DFT-r2SCAN run on TiPaLaN3 (Imm2, #44) finished: density = 8.69 g/cm³, energy above competing phases = 183 meV/atom, cohesive energy = 6.53 eV/atom, states at Fermi level = 0.54 per eV per atom
DFT-r2SCAN run on Zr13N15 (C2/m, #12) finished: bulk modulus = 231 GPa
r²SCAN+rVV10 run on Zn2NiB2F14 (R-3, #148) finished: net moment = 0.00 μB per atom
DFT-r2SCAN run on Ni5AlGe (P4/mmm), (102) surface finished: work function = 4.54 eV
DFT-r2SCAN run on AlGaSi2C2N2 (010) (Pm, #6) finished: surface energy = 2.73 J/m²
DFT-r2SCAN run on NbLa3O7 (101) (Cmcm, #63) (remark: may be polar) finished: surface energy = 1.07 J/m²
r²SCAN+U+rVV10 run on NiV2O6 (C2/c) finished: density = 4.02 g/cm³, energy above competing phases = 117 meV/atom
DFT-r2SCAN run on Hf4Ge3 (100) (I-43d, #220) finished: surface energy = 1.86 J/m²
DFT-r2SCAN run on Hf18Si11N22 (P-62m, #189) finished: volume = 12.9 Å³ per atom
DFT-r2SCAN run on Ta2SrN2 (R-3m, #166) finished: shear modulus = 139 GPa, Young's modulus = 341 GPa
DFT-r2SCAN run on PbNa2S2 (P-3m1, #164) finished: net moment = 0.00 μB per atom
DFT-r2SCAN run on RuAcGe (P4/nmm, #129) finished: energy of formation = -0.66 eV per atom
DFT-r2SCAN run on Nb2PSe2 (P21/m), (10-1) surface finished: work function = 4.83 eV
DFT-r2SCAN run on GaSc5S4 (310) (I4/m, #87) (remark: on (310), N next to Sc, H to Ga and Sc) finished: barrier to splitting gaseous NH3 in r2SCAN = 0.10 eV, barrier to splitting adsorbed NH3 in r2SCAN = 1.03 eV, transition-state energy for splitting NH3 in r2SCAN = 0.1 eV, energy of NH3's fragments side by side in r2SCAN = -0.67 eV
r²SCAN+rVV10 run on Al2In4ZnSiP8 (101) (P2, #3) (remark: may be polar) finished: surface energy = 1.00 J/m²
DFT-r2SCAN run on VZnO3 (110) (P-1, #2) finished: ionization potential = 5.23 eV